In2Mg (space group P-3m1)
functional: r²SCAN
density: 5.80 g/cm³
energy above competing phases: 43 meV/atom
cohesive energy: 2.23 eV/atom
states at Fermi level: 0.39 per eV per atom

LiRbTeO3 (space group R3m)
functional: r²SCAN
density: 3.88 g/cm³
cohesive energy: 3.80 eV/atom

As8O13 (space group R-3m)
functional: r2SCAN+D4
density: 3.99 g/cm³
energy above competing phases: 28 meV/atom

BiAgTeI2 (space group P3m1)
functional: vdW-DF3-opt2
density: 6.30 g/cm³
energy above competing phases: 29 meV/atom